First-principles data

A Ga atom (bonded to 4 O at 1.83 to 1.89 Å) (the lower in coupling of 2 such) in a-InGaZnO4 obtained at a quenching rate of 270 K ps⁻¹ (undefected host, quenched structure no. 4) was studied in HSE06 on r2SCAN geometries (remark: such values missed their lab check; a learned potential made the glass), where its ⁷¹Ga quadrupolar coupling constant C_Q equals 11.5 MHz.